Calculated properties

| Compound | Case | Theory | Remark | Ionization energy [eV] |
|---|---|---|---|---|
| InSbSe3 | two-dimensional crystal | HSE06 | doubtful | 6.21 |